{"compound": "NiAl (nickel monoaluminide)", "space_group": "Pm-3m, no. 221", "system": "Ni self-interstitial, nickel split-interstitial pair centered on an nickel lattice site, approx. ⟨101⟩-oriented", "method": "PBEsol + dilute-defect thermodynamics with r2SCAN vibrations", "remark": "not checked against measurements", "lg c_d at thermal equilibrium, 400 °C, stoichiometric material, c_d per lattice site": -25.5, "base-10 logarithm of the equilibrium number of defects per lattice site at 400 °C in off-stoichiometric material with 0.2 at.% excess aluminum": -28.4, "base-10 logarithm of the equilibrium number of defects per lattice site at 400 °C in off-stoichiometric material with 0.2 at.% excess nickel": -24.0}
{"compound": "Cu3Al", "space_group": "Pmmn", "system": "interstitial Cu, in an open site, not as a dumbbell, lowest such form found, with the a axis shorter than b", "method": "r2SCAN + dilute-defect thermodynamics with r2SCAN vibrations", "remark": "not checked against measurements", "lg c_d at thermal equilibrium, 400 °C, stoichiometric material, c_d per lattice site": -20.1, "base-10 logarithm of the equilibrium number of defects per lattice site at 400 °C in off-stoichiometric material with 0.2 at.% excess aluminum": -20.2, "base-10 logarithm of the equilibrium number of defects per lattice site at 400 °C in off-stoichiometric material with 0.2 at.% excess copper": -20.0}
{"compound": "Ni2Si", "space_group": "Pnma", "system": "interstitial Ni, Ni-Ni dumbbell on Ni's site, oriented about ⟨010⟩", "method": "PBEsol + dilute-defect thermodynamics with r2SCAN vibrations", "remark": "not checked against measurements", "lg c_d at thermal equilibrium, 400 °C, stoichiometric material, c_d per lattice site": -22.7, "base-10 logarithm of the equilibrium number of defects per lattice site at 400 °C in off-stoichiometric material with 0.2 at.% excess nickel": -21.1, "base-10 logarithm of the equilibrium number of defects per lattice site at 400 °C in off-stoichiometric material with 0.2 at.% excess silicon": -27.1}
{"compound": "Al2La", "space_group": "Fd-3m, no. 227", "system": "La_Al antisite paired with an Al interstitial, most stable configuration found", "method": "RPBE + dilute-defect thermodynamics with r2SCAN vibrations", "remark": "not checked against measurements", "lg c_d at thermal equilibrium, 400 °C, stoichiometric material, c_d per lattice site": -26.2, "base-10 logarithm of the equilibrium number of defects per lattice site at 400 °C in off-stoichiometric material with 0.2 at.% excess aluminum": -31.6, "base-10 logarithm of the equilibrium number of defects per lattice site at 400 °C in off-stoichiometric material with 0.2 at.% excess lanthanum": -19.8}
{"compound": "ZrSi2 (zirconium disilicide)", "space_group": "Cmcm, no. 63", "system": "Si-on-Zr antisite defect", "method": "r2SCAN + dilute-defect thermodynamics with r2SCAN vibrations", "remark": "not checked against measurements", "lg c_d at thermal equilibrium, 400 °C, stoichiometric material, c_d per lattice site": -12.6, "base-10 logarithm of the equilibrium number of defects per lattice site at 400 °C in off-stoichiometric material with 0.2 at.% excess silicon": -4.0, "base-10 logarithm of the equilibrium number of defects per lattice site at 400 °C in off-stoichiometric material with 0.2 at.% excess zirconium": -29.8}
{"compound": "ZrAl", "space_group": "Cmcm, no. 63", "system": "Zr self-interstitial, most stable open-site configuration found, dumbbells excluded", "method": "PBEsol + dilute-defect thermodynamics with r2SCAN vibrations", "remark": "not checked against measurements", "lg c_d at thermal equilibrium, 400 °C, stoichiometric material, c_d per lattice site": -24.6, "base-10 logarithm of the equilibrium number of defects per lattice site at 400 °C in off-stoichiometric material with 0.2 at.% excess aluminum": -27.4, "base-10 logarithm of the equilibrium number of defects per lattice site at 400 °C in off-stoichiometric material with 0.2 at.% excess zirconium": -21.7}
{"compound": "Pd2Si (palladium silicide)", "space_group": "P-62m, no. 189", "system": "Si-on-Pd antisite defect, Wyckoff multiplicity 3, site symmetry m2m, lowest such form found", "method": "r2SCAN + dilute-defect thermodynamics with r2SCAN vibrations", "remark": "not checked against measurements; the vibrations may not be converged with the k-points; the crystal distorts easily, so it may depend on the cell; may be far off, as the crystal is nearly unstable", "lg c_d at thermal equilibrium, 400 °C, stoichiometric material, c_d per lattice site": -17.6, "base-10 logarithm of the equilibrium number of defects per lattice site at 400 °C in off-stoichiometric material with 0.2 at.% excess palladium": -26.3, "base-10 logarithm of the equilibrium number of defects per lattice site at 400 °C in off-stoichiometric material with 0.2 at.% excess silicon": -7.6}
{"compound": "Al2Ca", "space_group": "Fd-3m, no. 227", "system": "Ca-site vacancy", "method": "r2SCAN + dilute-defect thermodynamics with r2SCAN vibrations", "remark": "this method missed its lab check on diffusion in compounds", "lg c_d at thermal equilibrium, 400 °C, stoichiometric material, c_d per lattice site": -11.4, "base-10 logarithm of the equilibrium number of defects per lattice site at 400 °C in off-stoichiometric material with 0.2 at.% excess aluminum": -6.9, "base-10 logarithm of the equilibrium number of defects per lattice site at 400 °C in off-stoichiometric material with 0.2 at.% excess calcium": -17.8}
{"compound": "Al5W", "space_group": "P6322, no. 182", "system": "Al-site vacancy, .2. site of multiplicity 6", "method": "RPBE + dilute-defect thermodynamics with r2SCAN vibrations", "remark": "the same calculation in r2SCAN missed its lab check on diffusion in compounds", "lg c_d at thermal equilibrium, 400 °C, stoichiometric material, c_d per lattice site": -8.8, "base-10 logarithm of the equilibrium number of defects per lattice site at 400 °C in off-stoichiometric material with 0.2 at.% excess aluminum": -9.9, "base-10 logarithm of the equilibrium number of defects per lattice site at 400 °C in off-stoichiometric material with 0.2 at.% excess tungsten": -7.4}
{"compound": "Al3Sc (scandium trialuminide)", "space_group": "Pm-3m, no. 221", "system": "Sc-on-Al antisite defect", "method": "RPBE + dilute-defect thermodynamics with r2SCAN vibrations", "remark": "not checked against measurements", "lg c_d at thermal equilibrium, 400 °C, stoichiometric material, c_d per lattice site": -10.0, "base-10 logarithm of the equilibrium number of defects per lattice site at 400 °C in off-stoichiometric material with 0.2 at.% excess aluminum": -17.6, "base-10 logarithm of the equilibrium number of defects per lattice site at 400 °C in off-stoichiometric material with 0.2 at.% excess scandium": -2.7}
{"compound": "Pt2Si", "space_group": "I4/mmm", "system": "Si on Pt's site", "method": "RPBE + dilute-defect thermodynamics with r2SCAN vibrations", "remark": "not checked against measurements", "lg c_d at thermal equilibrium, 400 °C, stoichiometric material, c_d per lattice site": -18.8, "base-10 logarithm of the equilibrium number of defects per lattice site at 400 °C in off-stoichiometric material with 0.2 at.% excess platinum": -27.7, "base-10 logarithm of the equilibrium number of defects per lattice site at 400 °C in off-stoichiometric material with 0.2 at.% excess silicon": -2.8}
{"compound": "TaSi2", "space_group": "P6222", "system": "Si vacancy", "method": "PBEsol + dilute-defect thermodynamics with r2SCAN vibrations", "remark": "the same calculation in r2SCAN missed its lab check on diffusion in compounds", "lg c_d at thermal equilibrium, 400 °C, stoichiometric material, c_d per lattice site": -15.2, "base-10 logarithm of the equilibrium number of defects per lattice site at 400 °C in off-stoichiometric material with 0.2 at.% excess silicon": -21.6, "base-10 logarithm of the equilibrium number of defects per lattice site at 400 °C in off-stoichiometric material with 0.2 at.% excess tantalum": -8.7}
{"compound": "LaSi2 (lanthanum disilicide)", "space_group": "I41/amd, no. 141", "system": "Si-site vacancy", "method": "r2SCAN + dilute-defect thermodynamics with r2SCAN vibrations", "remark": "this method missed its lab check on diffusion in compounds", "lg c_d at thermal equilibrium, 400 °C, stoichiometric material, c_d per lattice site": -5.8, "base-10 logarithm of the equilibrium number of defects per lattice site at 400 °C in off-stoichiometric material with 0.2 at.% excess lanthanum": -2.2, "base-10 logarithm of the equilibrium number of defects per lattice site at 400 °C in off-stoichiometric material with 0.2 at.% excess silicon": -7.6}
{"compound": "W (tungsten)", "space_group": "Im-3m, no. 229", "system": "vacancy", "method": "PBEsol + dilute-defect thermodynamics with r2SCAN vibrations", "remark": "the same calculation in r2SCAN missed its lab check on diffusion in compounds, but not in pure metals", "lg c_d at thermal equilibrium, 400 °C, c_d per lattice site": -25.3}
{"compound": "Al2Ti", "space_group": "Cmmm, no. 65", "system": "Ti-on-Al antisite defect, mmm site (multiplicity 2), lowest such form found, a shorter than b", "method": "RPBE + dilute-defect thermodynamics with r2SCAN vibrations", "remark": "not checked against measurements", "lg c_d at thermal equilibrium, 400 °C, stoichiometric material, c_d per lattice site": -7.8, "base-10 logarithm of the equilibrium number of defects per lattice site at 400 °C in off-stoichiometric material with 0.2 at.% excess aluminum": -12.9, "base-10 logarithm of the equilibrium number of defects per lattice site at 400 °C in off-stoichiometric material with 0.2 at.% excess titanium": -2.7}
{"compound": "HfAl", "space_group": "Cmcm", "system": "Hf vacancy", "method": "r2SCAN + dilute-defect thermodynamics with r2SCAN vibrations", "remark": "this method missed its lab check on diffusion in compounds", "lg c_d at thermal equilibrium, 400 °C, stoichiometric material, c_d per lattice site": -21.6, "base-10 logarithm of the equilibrium number of defects per lattice site at 400 °C in off-stoichiometric material with 0.2 at.% excess aluminum": -18.1, "base-10 logarithm of the equilibrium number of defects per lattice site at 400 °C in off-stoichiometric material with 0.2 at.% excess hafnium": -25.0}